DFT results

The initial uptake of HfCl4 with no inhibitor on bare Cu(111) versus bare amorphous Al2O3 (precursor at 10 Pa) was studied in transition-state theory on optB88-vdW//r2SCAN+rVV10 (no better than guessing on published processes) (remark: r2SCAN+rVV10 missed its lab check on sticking probabilities; first steps on ideal surfaces, not a film's selectivity; one patch of a glass that a learned potential made; the limits are for a further step that takes 1 s or no time; this approach missed its lab check on selectivity; uptake on bare Al2O3 may be too high), where its lower limit of log10 of the uptake rate on Cu(111) over that on bare Al2O3 (150 °C) equals -8.1, its lower limit of log10 of the uptake rate on Cu(111) over that on bare Al2O3 (250 °C) equals -9.6, its lower limit of log10 of the uptake rate on Cu(111) over that on bare Al2O3 (350 °C) equals -10.6, its upper limit of log10 of the uptake rate on Cu(111) over that on bare Al2O3 (150 °C) equals 0.0, its upper limit of log10 of the uptake rate on Cu(111) over that on bare Al2O3 (250 °C) equals 0.0 and its upper limit of log10 of the uptake rate on Cu(111) over that on bare Al2O3 (350 °C) equals 0.0.